Calculated properties

crystal & space group & functional & result & observed \\
\hline
PrScS3 & Pnma & r²SCAN & incompressibility 80 GPa & - \\
pyrite-type PbO$_{2}$ & Pa$\bar{3}$, no. 205 & r²SCAN & ΔE$_{f}$ -0.9 eV/atom & PbO2 (plattnerite, P42/mnm): formation enthalpy -277.4 kJ/mol (298.15 K) \\